PBE+D3(BJ) gives ZnGeN2 (P3m1) (+0.75% biaxial strain in the (0001) plane) an E(ε) − E(0) of 1.336 meV per atom and a ⟨σ_∥⟩ (tension positive) of 2.388 GPa.
PET-OMat-S (machine-learned potential) predicts that Ge2SiN4 (Cc) (+3.38% shear strain between [010] and [001]) has an E(ε) − E(0) of 3.884 meV per atom and a tangential stress of 3.328 GPa.
PET-OMat-S (machine-learned potential) predicts that FeNi₂Pt₃ (Pmmm, No. 47) ((001)-plane biaxial strain: +1.5%, cell clamped out of plane) has an E(ε) − E(0) of 8.686 meV per atom and a ⟨σ_∥⟩ (tension positive) of 6.590 GPa.
GGA-PBE gives AlIn₂P₂Sb (I4̄m2, No. 119) (under biaxial strain of -0.75% in the (001) plane) an E(ε) − E(0) of 0.847 meV per atom and a ⟨σ_∥⟩ (tension positive) of -0.643 GPa.
GFN1-xTB (tight binding) gives Pb₈SeTe₇ (C2/m, No. 12) (uniaxial [010] strain of +1.6%) an E(ε) − E(0) of 1.260 meV per atom and a uniaxial stress (tension positive) of 0.862 GPa.
GGA-PBE gives Mg4SeTe3 (P3m1) (-0.75% biaxial strain in the (0001) plane) an E(ε) − E(0) of 0.715 meV per atom and a ⟨σ_∥⟩ (tension positive) of -0.472 GPa.
PET-OMat-S (machine-learned potential) predicts that α-zirconium monosilicide (Pnma, No. 62) (under biaxial strain of +3% in the (001) plane) has an E(ε) − E(0) of 25.92 meV per atom and a ⟨σ_∥⟩ (tension positive) of 7.450 GPa.
MACE-MPA-0 (machine-learned potential) gives CdZn4Se5 (R3m) (-1.5% biaxial strain in the (0001) plane, other dimensions held) an E(ε) − E(0) of 4.516 meV per atom and a ⟨σ_∥⟩ (tension positive) of -2.004 GPa.
r2SCAN meta-GGA gives Al₂As₂BiIn₂Sb (Pmm2, No. 25) (uniaxial [010] strain of -3%) an E(ε) − E(0) of 6.439 meV per atom and a uniaxial stress (tension positive) of -2.379 GPa.
WC gives zinc-blende GaAs (F-43m) (-3% uniaxial strain along [001], other dimensions held) an E(ε) − E(0) of 7.154 meV per atom and a uniaxial stress (tension positive) of -3.331 GPa.
DFT-LDA predicts that AlCuSb₄Te₈ (C2/m, No. 12) (+2% [010] uniaxial strain, lateral dimensions fixed) has an E(ε) − E(0) of 2.793 meV per atom and a uniaxial stress (tension positive) of 1.547 GPa.
PET-OMAD-S (machine-learned potential) predicts that LiCaAlF₆ (LiCAF) (P3̄1c, No. 163) ((0001)-plane biaxial strain: +2%, cell clamped out of plane) has an E(ε) − E(0) of 4.363 meV per atom and a ⟨σ_∥⟩ (tension positive) of 2.865 GPa.
RPBE predicts that InLu₂N₄Sc (I4̄m2, No. 119) (under biaxial strain of -1.5% in the (110) plane) has an E(ε) − E(0) of 6.039 meV per atom and a ⟨σ_∥⟩ (tension positive) of -5.695 GPa.
PET-OMat-S (machine-learned potential) gives Mo₄W (I4/m, No. 87) (under biaxial strain of +1.5% in the (100) plane) an E(ε) − E(0) of 9.476 meV per atom and a ⟨σ_∥⟩ (tension positive) of 6.250 GPa.
rSCAN gives PbSn₄Te₅ (I4/mmm, No. 139) (+3% [100] uniaxial strain, lateral dimensions fixed) an E(ε) − E(0) of 7.421 meV per atom and a uniaxial stress (tension positive) of 2.288 GPa.
PET-MAD-S 1.6 (machine-learned potential) predicts that AlGaPAs (Pmc21) (+2.4% shear strain between [001] and [010]) has an E(ε) − E(0) of 1.278 meV per atom and a tangential stress of 0.825 GPa.